First-principles data

Formula	Symmetry	Method	Mixing enthalpy with respect to Cmmm Co5Pt3 and Cmmm Co5Ni3 [meV atom⁻¹]
Co5NiPt2	Amm2	EAM (force field)	-11.90